Calculated properties

ZnCdAl2Cl8 (space group P1) / rVV10 / volume 26.1 Å³ per atom
Heusler FeCo2Ge (space group No. 225), uniaxially strained by +1.2% along [110] / SevenNet-0 (machine-learned potential) / volume 11.8 Å³ per atom